DFT results

Formula & Space group & Functional & Lowest zone-center optical phonon frequency (negative if imaginary) [cm^-1] \\
\hline
NiPd & C2/m & DFT (PBE) & 99.90 \\